{"compound": "SmCoAsO", "space_group": "P4/nmm", "method": "r2SCAN meta-GGA", "interband ε2 (0.5 eV)": 4.4, "interband ε2 (0.75 eV)": 2.4, "interband ε2 (1 eV)": 4.6, "interband ε2 (1.25 eV)": 5.9, "interband ε2 (1.5 eV)": 9.5, "interband ε2 (2 eV)": 9.5}